{"compound": "Cd5ZnS6", "space_group": "P31m", "system": "Br substituting for S (site 1 of 3), 1 in 18", "method": "SevenNet-0 (machine-learned potential)", "energy of substitution [eV]": -0.21}
{"compound": "TiCu6GeSe8", "space_group": "I-4m2", "system": "I substituting for Se (next to 3 Cu and 1 Ti), 1 in 16", "method": "PBEsol", "energy of substitution [eV]": -0.47}
{"compound": "LiNbO3-type ZnTiO3", "space_group": "R3c, rhombohedral", "system": "Pd replacing Ti, 1 of 8 replaced", "method": "PBEsol", "energy of substitution [eV]": 8.34}
{"compound": "K2SO3", "space_group": "P-3m1, trigonal", "system": "Cl replacing O, 1 of 18 replaced", "method": "r²SCAN", "remark": "doubtful: it includes the strain energy of another functional's geometry", "energy of substitution [eV]": 1.93}
{"compound": "CdCN2", "space_group": "R-3m, rhombohedral", "system": "Zr replacing Cd, 1 of 8 replaced", "method": "LDA", "remark": "doubtful: it includes the strain energy of another functional's geometry", "energy of substitution [eV]": -2.18}
{"compound": "NiSi2", "space_group": "Fm-3m, cubic", "system": "W replacing Ni, 1 of 16 replaced", "method": "LDA", "remark": "doubtful: it includes the strain energy of another functional's geometry", "energy of substitution [eV]": 1.90}
{"compound": "Zr3Ti3Sn2Si", "space_group": "P-62m, hexagonal", "system": "Hf replacing Zr, 1 of 9 replaced", "method": "r²SCAN", "energy of substitution [eV]": 0.29}
{"compound": "Ba2Cu4GeSb3", "space_group": "C222, orthorhombic", "system": "As replacing Sb (4-fold site), 1 of 9 replaced", "method": "HSE06", "energy of substitution [eV]": 0.10}
{"compound": "SnPtO4", "space_group": "P2/m, monoclinic", "system": "Sb replacing Sn, 1 of 4 replaced", "method": "r²SCAN+rVV10", "energy of substitution [eV]": 1.41}
{"compound": "InGaAl2Sb4", "space_group": "Amm2, orthorhombic", "system": "Zn replacing Ga (site 2 of 2), 1 of 4 replaced", "method": "PBEsol", "energy of substitution [eV]": 0.45}
{"compound": "Ga6Te5Se", "system": "Ge replacing Ga (site 2 of 6) in a sheet, 1 of 18 replaced", "method": "HSE06", "remark": "doubtful: it includes the strain energy of another functional's geometry", "energy of substitution [eV]": 1.58}
{"compound": "Ag2CuSiS4", "space_group": "I-4, tetragonal", "system": "Sb replacing Cu, 1 of 4 replaced", "method": "HSE06", "energy of substitution [eV]": -0.86}
{"compound": "CaMo2Ge2C", "space_group": "P4/mmm, tetragonal", "system": "S replacing C, 1 of 4 replaced", "method": "PBEsol", "energy of substitution [eV]": -0.98}
{"compound": "Fe2TlSnO6", "space_group": "R3, rhombohedral", "system": "As replacing Sn, 1 of 4 replaced", "method": "r²SCAN", "energy of substitution [eV]": 1.99}
{"compound": "MnCo2Ge", "space_group": "Fm-3m", "system": "Pt substituting for Mn, 1 in 8", "method": "PBEsol", "energy of substitution [eV]": 1.06}
{"compound": "wurtz-stannite Ag2CdGeS4", "system": "Br replacing S (site 2 of 3), 1 of 16 replaced", "method": "SCAN+rVV10", "remark": "doubtful: it includes the strain energy of another functional's geometry", "energy of substitution [eV]": 0.74}